First-principles data

Zr₂Hf₂O (P3̄m1) / HSE12s / lowest optical phonon at the zone centre (negative if imaginary) 69.68 cm⁻¹
AlMo₂ (I4/mcm) / r2SCAN / density 7.903 g/cm³ / mean distance to the nearest neighbour 2.555 Å / lattice constant a 6.043 Å / lattice constant c 5.038 Å / mean distance from the Mo site to its 5 nearest neighbours 2.612 Å
Al₂GaP₃ (P3m1), (0001) in-plane biaxial strain of -1.2% / HSE06 / calculated smallest direct gap 3.216 eV
Ag4Au4Ge (I4/mmm) / HSE06 (remark: doubtful) / density of states within about 0.2 eV of the Fermi level 0.215 states/eV per atom
ordered In₀.₄Ga₀.₆P₀.₈Sb₀.₂ (R3m) / PBE0 / calculated smallest direct gap 0.990 eV
Cd2Si2P3As (C2) / PET-OMAD-S (machine-learned potential) / bulk modulus 77 GPa
Hg₂PdRb₂Cl₈ (C2/m), strained +0.75% in shear between [010] and [001] / PBEsol / energy relative to the unstrained cell -0.004 meV/atom / shear stress 0.013 GPa
SnRbH (Ama2), lattice fixed to that of KSnH / PBEsol / calculated smallest direct gap 0.566 eV
ordered PbS₀.₅Se₀.₅ (P4̄m2) / WC / formation energy -0.27 eV/atom
Ga4CO4 (Cmc21) / vdW-DF2 / volume 14.8 Å³/atom
NbYSe₄ (C2/c), (010) plane strained biaxially by +2%, remaining dimensions unchanged / PBEsol / density of states within about 0.4 eV of the Fermi level 0.161 states/eV per atom / energy relative to the unstrained cell 9.285 meV/atom / mean in-plane stress, positive in tension 2.992 GPa
HRhS₂ (Pmn2₁), (010) in-plane biaxial strain of +2% / PET-OMAD-S+D3(BJ) (machine-learned potential) (remark: doubtful: it relaxed to a cell whose proportions differ from the given one's by over 8%) / lowest optical phonon at the zone centre (negative if imaginary) 101.8 cm⁻¹
InLuY₂Mg₂ (P3̄m1), (0001) in-plane biaxial strain of -0.75% / OFR2 / calculated band gap 0.00 eV
TiRuRhGe (F-43m) / HSE12 (remark: without LO-TO splitting) / highest zone-center phonon 251 cm-1
Cd3Hg2Zn2S7 (R3m) / PET-OMat-S (machine-learned potential) / elastic constant C44 17.07 GPa / Poisson's ratio (Hill average) 0.341 / longitudinal speed of sound in a polycrystal 3.908 km/s / transverse speed of sound in a polycrystal 1.921 km/s / elastic Debye temperature 220.8 K
Y₃SbS₂ (Immm) / PBEsol / lowest optical phonon at the zone centre (negative if imaginary) 70.54 cm⁻¹
ordered AuIn₀.₅Al₀.₅SSe (C2) / HSE06 / calculated band gap 2.37 eV
NiPt (R3̄m) / SevenNet-l3i5 (machine-learned potential) (remark: without LO-TO splitting) / highest zone-center phonon 267 cm-1
FePt₂Ni (P4/mmm) / r2SCAN+rVV10 / density of states within about 0.4 eV of the Fermi level 0.630 states/eV per atom / spin polarisation near the Fermi level -57.28 % / largest spin moment on one atom 3.486 μB
Al2GaAs3 (R3) / rev-vdW-DF2 (remark: doubtful: it includes the strain energy of another functional's geometry) / formation energy -0.42 eV/atom
Cd₅ZnMgTe₇ (Cm) / PBEsol / longitudinal speed of sound in a polycrystal 3.319 km/s / transverse speed of sound in a polycrystal 1.629 km/s / elastic Debye temperature 169.7 K
ordered Cd₀.₃₇₅Zn₀.₆₂₅S₀.₆₂₅Se₀.₃₇₅ (P3m1) / GAM / hole mass (harmonic mean over directions) 0.435 m_e
MoHfCN (Pmn2₁) / r2SCAN+D3(BJ) / density of states within about 0.2 eV of the Fermi level 0.522 states/eV per atom
PtPdSb₂ (P3̄m1) / PBEsol / density of states within about 0.4 eV of the Fermi level 0.490 states/eV per atom / highest zone-centre vibration of the computed cell 199.1 cm⁻¹
ordered InP₀.₅As₀.₂₅Sb₀.₂₅ (P3m1) / GFN1-xTB (tight binding) (remark: without LO-TO splitting) / highest zone-center phonon 335 cm-1
Pb₄MgSe₅ (R3m) / PET-MAD-S 1.6 (machine-learned potential) / volume 35.9 Å³/atom
Sr₄GeTeI₂ (P2/m), [100] axis strained uniaxially by -3% / PBEsol (remark: doubtful: the gap is so narrow that the bands may be crossed or inverted) / calculated smallest direct gap 0.041 eV
BaSrMgMoO6 (F-43m), at 20 GPa / HSE06 / calculated band gap 3.59 eV
Ga2AlAs2Sb5 (R3m) / r2SCAN+rVV10 (remark: doubtful: it includes the strain energy of another functional's geometry) / formation energy 0.04 eV/atom
RuHfI₆ (P3̄1m) / HLE16 (remark: doubtful) / electron effective mass 2.09 m_e
HfSn₂Te₆ (C2/m) / HSE03+SOC / density of states within about 0.2 eV of the Fermi level 0.510 states/eV per atom
SbGaSO₆ (P312) / r2SCAN+D3(BJ) / electron effective mass 0.63 m_e